Computed values

[r2SCAN] interstitial H in amorphous Sn-Zn-O with an Sn/Zn atomic ratio of 2/1, charge +1, as a hydroxyl whose O is bonded to Zn at 2.00 Å, Zn at 2.01 Å, Zn at 2.08 Å, with the next O 2.21 Å from H (remark: a learned potential made the glass; this method's wavenumbers just missed their lab check): harmonic O-H stretch wavenumber = 3567 cm-1, O-H bond length = 0.976 Å, Bader charge of H = 0.61 e
[PBEsol on r2SCAN+rVV10 geometries] unsupported (100) nanosheet comprising 6 cationic layers of c-HfO2 (Fm-3m), with 2 H2O taken up on each face per 25 Å² cell (remark: not checked against measurements; the film left that phase as it relaxed, and what it became depends on the search; sensitive to the arrangement of H): magnitude of the difference between its faces' vacuum levels = 1.17 eV
[rev-vdW-DF2] bare Rh(111), band of the in-plane vibration of H bonded to three Rh (the higher in wavenumber of 2 such; 2 modes per cell) at the reacting site after the step H2 → H* + H* (H2 dissociates at a bond to H), 1.0 nm² cell (remark: such values missed their lab check in r2SCAN+rVV10; the product may have lower forms): harmonic wavenumber (intensity-weighted mean) = 790 cm-1
[DD-RSH-CAM] InAlP2 (space group P-4m2), Ce on Al's site: distance from the Ce atom to its nearest neighbour, P (charge 0) = 2.75 Å, displacement of the Ce atom from the lattice site (charge 0) = 0.03 Å
[HSE06] O atom in an interstitial position near the boundary between monoclinic HfO2(001) and amorphous SiO2, 0.3 Å into the monoclinic HfO2 from interface 2, bonded to 2 Si at charge +2, bonded to 2 Si at charge -2 (remark: one site in one model; the defect moves or rebonds away from this site): net spin moment (charge state -2) = 0.00 μB, length of the O atom's shortest bond, to Si (charge state -2) = 1.584 Å, intrinsic atomic orbital (IAO) charge of the O atom (charge state -2) = -0.92 e
[r2SCAN + one-dimensional multiphonon theory with HSE06 coupling] 4H-SiC, Ge_Si-Ti_Si, on the hexagonal site of Si and the quasi-cubic site of Si, net spin 0 μB at charge 0 and 1 μB at charge -1 (remark: the pair isn't bound at some charges; one charge would lose its carrier to a band; such values missed their lab check badly, and real capture can be far faster): direct multiphonon capture cross-section at 300 K (electron capture at charge 0) = 5e-20 cm²
[HISS] ordered Hf0.5Zr0.5O2 (space group No. 7), F_O-H_i, on the O site with 1 Hf + 2 Zr neighbours at a mean 2.11 Å, net spin 0 μB at charge 0 and 1 μB at charge -1 (remark: one charge is never the lowest (negative U); the host also self-traps holes; such values missed their lab check): vertical emission energy if radiative (hole capture at charge -1) = 4.82 eV
[transition-state theory on rev-vdW-DF2//r2SCAN+rVV10] clean (001) surface of germanium with 2×1 periodicity, reaction GeH3SiH3(g) → GeH2SiH3* + H* (dissociative adsorption) at the two atoms of one dimer (bare Ge and bare Ge), 2.56 nm² cell (remark: r2SCAN+rVV10 missed its lab check on barriers): log10 of the rate of crossing the barrier in s⁻¹ (from the gas at 1 Torr, per free site, 300 °C) = 0.1, log10 of the rate of crossing the barrier in s⁻¹ (from the gas at 1 Torr, per free site, 400 °C) = 0.2, log10 of the rate of crossing the barrier in s⁻¹ (from the gas at 1 Torr, per free site, 500 °C) = 0.4, log10 of the rate constant of crossing the barrier in s⁻¹ (from the adsorbed state, 300 °C) = 7.2, log10 of the rate constant of crossing the barrier in s⁻¹ (from the adsorbed state, 400 °C) = 7.9, log10 of the rate constant of crossing the barrier in s⁻¹ (from the adsorbed state, 500 °C) = 8.5